Relaxed structures from a DFT study of Mo(C6H6) adsorbed on Si-terminated Mo3Si(110) precovered with 17.7 Si per nm²

They can include metastable forms and reference structures, such as a clean host or a free molecule. Learned potentials proposed many of the starting structures, and made any amorphous part.

A slab (C6H6Mo49Si48), relaxed in rev-vdW-DF2 with the first 32 atoms held:
109
Lattice="11.9807 0 0 -3.9936 11.2955 0 0 0 25" pbc="T T F"
Si 5.99 0 6
Si 9.984 1.412 6
Si 1.997 2.824 6
Si 5.99 4.236 6
Si -1.997 5.648 6
Si 1.997 7.06 6
Si 5.99 8.472 6
Si -1.997 9.884 6
Mo 0.499 0.706 6.865
Mo 3.494 0.706 6.865
Mo -0.499 3.53 6.865
Mo 8.486 3.53 6.865
Mo 4.493 6.354 6.865
Mo 7.488 6.354 6.865
Mo 0.499 9.178 6.865
Mo 3.494 9.178 6.865
Mo 7.987 0.706 7.729
Mo 5.99 2.118 7.729
Mo 3.994 3.53 7.729
Mo 1.997 4.942 7.729
Mo 0 6.354 7.729
Mo -1.997 7.766 7.729
Mo 7.987 9.178 7.729
Mo 5.99 10.589 7.729
Mo 1.498 2.118 8.594
Mo 10.483 2.118 8.594
Mo 6.489 4.942 8.594
Mo 9.485 4.942 8.594
Mo 2.496 7.766 8.594
Mo 5.491 7.766 8.594
Mo -1.498 10.589 8.594
Mo 1.498 10.589 8.594
Si 8.001 2.834 9.45
Si 0 4.233 9.448
Si 7.973 7.038 9.441
Si 0.007 0.014 9.475
Si 3.972 1.396 9.48
Si 4.008 5.657 9.456
Si 0.005 8.492 9.464
Si 3.987 9.865 9.451
Mo 9.467 0.657 10.299
Mo 6.521 0.753 10.284
Mo 5.458 3.467 10.294
Mo 2.541 3.581 10.304
Mo 1.464 6.307 10.299
Mo -1.46 6.413 10.291
Mo -2.536 9.155 10.291
Mo 6.52 9.217 10.306
Mo 1.975 0.708 11.236
Mo 0.008 2.149 11.159
Mo 10.01 3.545 11.161
Mo 7.986 4.905 11.158
Mo 5.985 6.339 11.189
Mo 3.985 7.743 11.181
Mo 1.986 9.168 11.168
Mo -0.016 10.598 11.209
Mo 8.397 7.645 12.041
Mo 4.447 10.445 12.116
Mo 4.468 2.079 12.218
Mo 7.598 2.145 12.187
Mo 0.484 4.885 12.183
Mo 3.553 5.045 12.171
Mo -0.496 7.846 12.171
Mo 7.524 10.685 12.228
Si 6.093 0.097 12.687
Si 9.936 1.298 12.735
Si 2.054 2.95 12.721
Si 5.93 4.136 12.707
Si -1.903 5.729 12.662
Si 1.852 7.038 12.697
Si 6.122 8.526 12.75
Si -2.132 9.688 12.759
Si 3.199 0.437 13.527
Si 7.335 5.916 13.548
Si 0.739 9.591 13.465
Si 0.523 1.211 13.607
Si -0.916 3.25 13.602
Si 4.803 6.653 13.631
Si 3.307 8.83 13.567
Si 8.701 3.825 13.657
Si 8.05 0.497 14.345
Si 6.233 2.278 14.412
Si 2.146 5.41 14.439
Si 5.979 10.375 14.426
Si 3.983 3.855 14.464
Si 8.226 7.861 14.69
Si -1.658 6.647 14.816
Si -3.45 10.274 14.764
Si 1.783 2.57 15.17
Si 0.095 4.606 15.23
Si -0.094 8.322 15.209
Si 1.875 11.065 15.198
Si 6.193 4.574 15.321
Si 2.308 7.679 15.44
Si 5.851 8.044 15.371
Mo 4.103 1.583 15.527
Si -1.136 10.596 15.626
C 4.857 1.47 17.941
C 3.618 2.158 17.936
H 4.876 0.385 18.039
H 2.687 1.599 18.031
H 7.012 1.674 18.115
C 6.058 2.207 18.105
C 3.606 3.569 18.106
H 2.648 4.095 18.111
C 6.023 3.58 18.276
C 4.784 4.267 18.28
H 6.949 4.135 18.429
H 4.764 5.35 18.414

A slab (C6H6Mo49Si48), relaxed in rev-vdW-DF2 with the first 32 atoms held:
109
Lattice="11.9807 0 0 -3.9936 11.2955 0 0 0 25" pbc="T T F"
Si 5.99 0 6
Si 9.984 1.412 6
Si 1.997 2.824 6
Si 5.99 4.236 6
Si -1.997 5.648 6
Si 1.997 7.06 6
Si 5.99 8.472 6
Si -1.997 9.884 6
Mo 0.499 0.706 6.865
Mo 3.494 0.706 6.865
Mo -0.499 3.53 6.865
Mo 8.486 3.53 6.865
Mo 4.493 6.354 6.865
Mo 7.488 6.354 6.865
Mo 0.499 9.178 6.865
Mo 3.494 9.178 6.865
Mo 7.987 0.706 7.729
Mo 5.99 2.118 7.729
Mo 3.994 3.53 7.729
Mo 1.997 4.942 7.729
Mo 0 6.354 7.729
Mo -1.997 7.766 7.729
Mo 7.987 9.178 7.729
Mo 5.99 10.589 7.729
Mo 1.498 2.118 8.594
Mo 10.483 2.118 8.594
Mo 6.489 4.942 8.594
Mo 9.485 4.942 8.594
Mo 2.496 7.766 8.594
Mo 5.491 7.766 8.594
Mo -1.498 10.589 8.594
Mo 1.498 10.589 8.594
Si 7.982 2.818 9.449
Si -0.011 4.231 9.432
Si 7.971 7.035 9.435
Si 3.977 1.373 9.473
Si 4.005 5.656 9.461
Si -0.005 8.487 9.464
Si 3.971 9.851 9.464
Si -3.99 11.293 9.467
Mo 6.528 0.737 10.325
Mo 9.452 0.663 10.28
Mo 5.462 3.459 10.286
Mo 2.534 3.581 10.274
Mo 1.471 6.325 10.299
Mo -1.459 6.41 10.309
Mo -2.533 9.149 10.287
Mo 6.513 9.208 10.32
Mo -0.024 2.119 11.136
Mo 9.953 3.518 11.134
Mo 7.954 4.89 11.149
Mo 1.956 0.7 11.219
Mo 5.966 6.328 11.182
Mo 3.972 7.713 11.22
Mo 1.952 9.129 11.191
Mo -0.038 10.557 11.246
Mo 8.409 7.643 12.015
Mo 4.406 2.044 12.114
Mo 0.43 4.835 12.054
Mo 4.468 10.482 12.089
Mo 3.551 4.992 12.187
Mo 7.517 10.682 12.243
Mo 7.557 2.171 12.322
Mo -0.458 7.756 12.251
Si 9.951 1.315 12.691
Si 1.979 2.951 12.677
Si 5.891 4.161 12.715
Si -1.95 5.683 12.673
Si 6.066 0.114 12.756
Si 1.898 6.859 12.839
Si 6.087 8.511 12.77
Si -2.113 9.63 12.756
Si 3.235 8.962 13.442
Si 7.461 5.912 13.51
Si 0.667 9.602 13.533
Si 3.204 0.433 13.581
Si -0.764 3.209 13.6
Si 0.667 1.09 13.669
Si 8.872 3.754 13.73
Si 4.899 6.533 13.696
Si 8.169 0.541 14.344
Si 3.728 3.113 14.359
Si 6.086 10.476 14.385
Si 6.002 2.325 14.468
Si 0.522 4.879 14.736
Si 2.888 5.332 14.681
Si 8.455 7.859 14.674
Si -1.341 6.607 14.818
Si -2.98 10.261 14.884
Si 6.202 4.738 15.21
Si 2.467 7.726 15.205
Si 6.107 8.204 15.247
Si 5.969 0.042 15.269
Si 1.519 2.61 15.374
Si 0.133 8.306 15.431
Si -0.425 10.724 15.76
Mo 4.486 6.517 16.264
H 4.812 3.874 17.776
H 2.452 4.733 17.856
C 4.623 4.94 17.905
C 3.29 5.424 17.968
C 5.719 5.844 18.146
C 3.06 6.813 18.069
H 2.038 7.195 18.056
H 6.74 5.462 18.163
C 4.156 7.731 18.185
C 5.479 7.218 18.299
H 3.968 8.802 18.253
H 6.317 7.903 18.437

A slab (C6H6Mo49Si48), relaxed in rev-vdW-DF2 with the first 32 atoms held:
109
Lattice="11.9807 0 0 -3.9936 11.2955 0 0 0 25" pbc="T T F"
Si 5.99 0 6
Si 9.984 1.412 6
Si 1.997 2.824 6
Si 5.99 4.236 6
Si -1.997 5.648 6
Si 1.997 7.06 6
Si 5.99 8.472 6
Si -1.997 9.884 6
Mo 0.499 0.706 6.865
Mo 3.494 0.706 6.865
Mo -0.499 3.53 6.865
Mo 8.486 3.53 6.865
Mo 4.493 6.354 6.865
Mo 7.488 6.354 6.865
Mo 0.499 9.178 6.865
Mo 3.494 9.178 6.865
Mo 7.987 0.706 7.729
Mo 5.99 2.118 7.729
Mo 3.994 3.53 7.729
Mo 1.997 4.942 7.729
Mo 0 6.354 7.729
Mo -1.997 7.766 7.729
Mo 7.987 9.178 7.729
Mo 5.99 10.589 7.729
Mo 1.498 2.118 8.594
Mo 10.483 2.118 8.594
Mo 6.489 4.942 8.594
Mo 9.485 4.942 8.594
Mo 2.496 7.766 8.594
Mo 5.491 7.766 8.594
Mo -1.498 10.589 8.594
Mo 1.498 10.589 8.594
Si 0.008 0.019 9.462
Si 3.971 1.407 9.46
Si 8.004 2.852 9.455
Si -0.005 4.227 9.453
Si 4.01 5.657 9.466
Si 7.976 7.045 9.466
Si 0.012 8.49 9.451
Si 3.992 9.861 9.459
Mo 9.459 0.658 10.302
Mo 6.525 0.764 10.261
Mo 5.458 3.484 10.292
Mo 2.524 3.579 10.311
Mo 1.476 6.297 10.288
Mo -1.454 6.413 10.283
Mo -2.549 9.137 10.296
Mo 6.525 9.222 10.304
Mo 1.98 0.698 11.208
Mo 0.007 2.142 11.19
Mo 10.006 3.553 11.176
Mo 8.008 4.957 11.206
Mo 6.008 6.339 11.207
Mo 4.003 7.747 11.208
Mo 2.007 9.193 11.174
Mo -0.005 10.607 11.152
Mo 7.566 2.179 12.136
Mo -0.446 7.853 12.093
Mo 4.447 10.5 12.145
Mo 4.411 2.052 12.187
Mo 0.471 4.877 12.182
Mo 3.529 5.028 12.187
Mo 8.453 7.732 12.185
Mo 7.545 10.68 12.194
Si 6.062 0.135 12.65
Si 9.935 1.295 12.716
Si 5.906 4.109 12.729
Si -1.897 5.778 12.669
Si 1.862 7.024 12.668
Si 6.106 8.516 12.722
Si -1.996 9.772 12.68
Si 2.014 2.942 12.768
Si 0.741 9.609 13.448
Si 3.278 8.829 13.526
Si 3.212 0.447 13.596
Si 0.57 1.146 13.64
Si -0.908 3.186 13.606
Si 7.321 5.863 13.589
Si 4.841 6.546 13.595
Si 8.7 3.791 13.665
Si 8.057 0.795 14.278
Si 6.161 10.474 14.334
Si 5.904 2.08 14.358
Si 3.852 3.583 14.427
Si 2.305 5.528 14.489
Si 8.435 9.541 14.49
Si -1.456 6.336 14.894
Si 0.259 4.539 15.102
Si -0.123 8.239 15.1
Si 8.181 7.326 15.2
Si 5.721 8.069 15.194
Si 1.847 11.075 15.195
Si 1.75 2.486 15.334
Si 6.05 4.313 15.334
Si 2.302 7.828 15.496
Mo 4.106 10.004 15.527
Si -1.409 10.36 15.482
H 10.069 1.44 17.373
H 7.71 0.662 17.64
C 9.87 0.406 17.664
C 4.537 11.244 17.716
C 6.925 10.857 18.004
H 7.952 11.226 17.971
C 4.283 9.896 18.059
H 3.258 9.559 18.228
C 5.366 9.046 18.387
C 6.668 9.526 18.383
H 5.162 8.008 18.659
H 7.494 8.865 18.65

A slab (C6H6Mo49Si48), relaxed in rev-vdW-DF2 with the first 32 atoms held:
109
Lattice="11.9807 0 0 -3.9936 11.2955 0 0 0 25" pbc="T T F"
Si 5.99 0 6
Si 9.984 1.412 6
Si 1.997 2.824 6
Si 5.99 4.236 6
Si -1.997 5.648 6
Si 1.997 7.06 6
Si 5.99 8.472 6
Si -1.997 9.884 6
Mo 0.499 0.706 6.865
Mo 3.494 0.706 6.865
Mo -0.499 3.53 6.865
Mo 8.486 3.53 6.865
Mo 4.493 6.354 6.865
Mo 7.488 6.354 6.865
Mo 0.499 9.178 6.865
Mo 3.494 9.178 6.865
Mo 7.987 0.706 7.729
Mo 5.99 2.118 7.729
Mo 3.994 3.53 7.729
Mo 1.997 4.942 7.729
Mo 0 6.354 7.729
Mo -1.997 7.766 7.729
Mo 7.987 9.178 7.729
Mo 5.99 10.589 7.729
Mo 1.498 2.118 8.594
Mo 10.483 2.118 8.594
Mo 6.489 4.942 8.594
Mo 9.485 4.942 8.594
Mo 2.496 7.766 8.594
Mo 5.491 7.766 8.594
Mo -1.498 10.589 8.594
Mo 1.498 10.589 8.594
Si 0.002 8.494 9.431
Si 3.99 9.868 9.435
Si 0 0.009 9.467
Si 3.977 1.401 9.458
Si 7.993 2.852 9.483
Si -0.008 4.221 9.457
Si 4.014 5.647 9.457
Si 7.968 7.031 9.481
Mo 9.447 0.659 10.29
Mo 6.529 0.761 10.302
Mo 5.464 3.471 10.305
Mo 2.541 3.571 10.302
Mo 1.475 6.299 10.269
Mo -1.48 6.395 10.286
Mo -2.559 9.135 10.293
Mo 6.511 9.211 10.313
Mo 1.992 9.205 11.129
Mo 1.967 0.688 11.213
Mo -0.005 2.13 11.179
Mo 9.986 3.56 11.179
Mo 5.972 6.367 11.206
Mo 3.963 7.742 11.157
Mo 0.002 10.625 11.166
Mo 7.999 4.954 11.278
Mo -0.425 7.878 12.009
Mo 0.494 4.878 12.13
Mo 4.425 10.449 12.107
Mo 4.396 2.039 12.206
Mo 3.548 5.028 12.19
Mo 8.399 7.735 12.185
Mo 7.595 2.158 12.251
Mo 7.517 10.641 12.252
Si 1.878 7.044 12.642
Si 6.065 0.1 12.726
Si 9.935 1.267 12.7
Si 2 2.923 12.722
Si 5.947 4.136 12.703
Si -1.984 9.728 12.691
Si -1.84 5.868 12.757
Si 6.011 8.484 12.753
Si -0.862 3.179 13.52
Si 0.78 9.54 13.51
Si 3.23 0.366 13.619
Si 0.604 1.089 13.615
Si 7.543 5.841 13.649
Si 3.32 8.82 13.582
Si 4.958 6.421 13.716
Si 8.768 3.63 13.916
Si 8.033 0.54 14.349
Si 5.942 2.153 14.357
Si 3.737 3.403 14.407
Si 2.379 5.563 14.436
Si 8.396 9.436 14.428
Si 5.949 10.451 14.351
Si -0.47 7.943 14.716
Si 0.384 4.503 14.971
Si 5.887 4.59 15.14
Si -1.59 5.851 15.119
Si 5.366 8.262 15.289
Si 1.905 11.161 15.313
Si 1.671 2.415 15.368
Si 7.645 7.428 15.397
Si 1.971 7.848 15.377
Si -1.452 10.127 15.399
Mo 8.24 5.032 16.105
H 8.19 2.02 17
H 10.458 3.124 17.019
C 8.297 3.045 17.36
C 9.578 3.672 17.363
H 6.181 3.305 17.745
C 7.167 3.774 17.78
C 9.722 4.981 17.916
H -1.266 5.429 17.99
C 7.286 5.139 18.181
C 8.583 5.723 18.296
H 6.4 5.709 18.459
H 8.692 6.748 18.649

A slab (C6H6Mo49Si48), relaxed in rev-vdW-DF2 with the first 32 atoms held:
109
Lattice="11.9807 0 0 -3.9936 11.2955 0 0 0 25" pbc="T T F"
Si 5.99 0 6
Si 9.984 1.412 6
Si 1.997 2.824 6
Si 5.99 4.236 6
Si -1.997 5.648 6
Si 1.997 7.06 6
Si 5.99 8.472 6
Si -1.997 9.884 6
Mo 0.499 0.706 6.865
Mo 3.494 0.706 6.865
Mo -0.499 3.53 6.865
Mo 8.486 3.53 6.865
Mo 4.493 6.354 6.865
Mo 7.488 6.354 6.865
Mo 0.499 9.178 6.865
Mo 3.494 9.178 6.865
Mo 7.987 0.706 7.729
Mo 5.99 2.118 7.729
Mo 3.994 3.53 7.729
Mo 1.997 4.942 7.729
Mo 0 6.354 7.729
Mo -1.997 7.766 7.729
Mo 7.987 9.178 7.729
Mo 5.99 10.589 7.729
Mo 1.498 2.118 8.594
Mo 10.483 2.118 8.594
Mo 6.489 4.942 8.594
Mo 9.485 4.942 8.594
Mo 2.496 7.766 8.594
Mo 5.491 7.766 8.594
Mo -1.498 10.589 8.594
Mo 1.498 10.589 8.594
Si 0.012 0.011 9.461
Si 3.971 1.399 9.463
Si 8.004 2.848 9.458
Si -0.004 4.234 9.454
Si 4.008 5.659 9.452
Si 7.983 7.035 9.456
Si 0.009 8.489 9.465
Si 3.979 9.867 9.456
Mo 9.452 0.656 10.294
Mo 6.525 0.76 10.284
Mo 5.459 3.466 10.289
Mo 2.54 3.578 10.299
Mo 1.471 6.314 10.301
Mo -1.453 6.408 10.302
Mo -2.53 9.141 10.297
Mo 6.51 9.211 10.29
Mo 1.987 0.696 11.229
Mo 0.018 2.141 11.152
Mo 10.012 3.539 11.19
Mo 8 4.92 11.197
Mo 6.004 6.331 11.196
Mo 4.007 7.748 11.191
Mo 2.001 9.165 11.184
Mo 0.005 10.601 11.161
Mo 8.402 7.654 12.078
Mo 4.41 2.036 12.203
Mo 7.587 2.144 12.198
Mo 0.474 4.891 12.18
Mo 3.55 5.052 12.155
Mo -0.493 7.865 12.196
Mo 4.461 10.453 12.157
Mo 7.542 10.677 12.162
Si 6.095 0.1 12.681
Si 9.979 1.298 12.69
Si 2.032 2.94 12.72
Si 5.934 4.091 12.705
Si -1.898 5.741 12.685
Si 1.876 7.072 12.693
Si 6.093 8.517 12.731
Si -2.104 9.758 12.699
Si 0.577 9.723 13.478
Si -0.854 3.198 13.622
Si 7.279 5.875 13.614
Si 4.824 6.604 13.617
Si 0.584 1.137 13.672
Si 8.71 3.801 13.698
Si 3.129 9.01 13.656
Si 3.124 0.57 13.765
Si 3.974 3.64 14.349
Si 2.182 5.386 14.328
Si 8.27 0.786 14.395
Si 5.947 2.046 14.36
Si 5.904 10.35 14.357
Si 8.355 10.16 14.623
Si -1.728 6.674 14.833
Si 8.134 7.777 14.774
Si 0.105 8.072 15.088
Si 1.847 2.798 15.21
Si 0.112 4.668 15.182
Si 2.107 11.013 15.17
Si 6.106 4.313 15.339
Si 5.749 8.068 15.363
Si 2.453 7.512 15.451
Si -0.204 10.433 15.746
Mo 1.715 0.458 15.866
H 10.856 1.921 17.273
H 5.69 11.039 17.488
C 11.41 1.032 17.585
C 6.757 11.102 17.713
C 0.792 1.162 17.96
H 1.22 2.149 18.134
C 7.462 9.957 18.109
H 6.945 8.999 18.196
C -3.146 10.038 18.343
C -2.479 11.284 18.306
H -2.581 9.142 18.607
H 2.536 0.067 18.681
